We ran r2SCAN+rVV10 on InTeSe [P2_1/c, No. 14] and found that its net magnetic moment is 0.00 μB per atom.

We ran Meep, on r2SCAN+rVV10 on Pt2ThSe4 [Cmmm] and found that its wire-grid extinction ratio at 248 nm is 34.3 dB and its wire-grid transmittance at 248 nm is 44 %.

We ran r2SCAN, with independent particles on Sc3ZrAu4 [Im-3m, No. 229] and found that its film's extinction coefficient k at 248 nm is 1.58 and its film's refractive index n at 248 nm is 2.67.

When K5MnZrNbO5F6 [P-421m] is calculated with r2SCAN+U+rVV10, the theoretical least direct gap is 2.57 eV.

When CsRb5BaSi8O20 [Cm] is calculated with HSE06, the theoretical band gap is 5.77 eV.

We ran full matrix elements in PBEsol, on HSE06's bands on Li4In3AlGe4 [P-43m, No. 215] (carriers: holes) and found that its hole mobility from full matrix elements is 320 cm²/(V s).

When YRuSi3 [I4mm, No. 107] is calculated with PBEsol, the logarithmic mean energy of the phonons that couple is 20.9 meV, the London penetration depth without defects is 56 nm, the coherence length without defects is 248 nm, the spread of the superconducting gap over the Fermi surface is 53 % and the product of λ and the phonons' mean square energy is 352 meV².

When InSiTe3 [R-3, No. 148] is calculated with r2SCAN+rVV10, the volume is 31.3 Å³ per atom.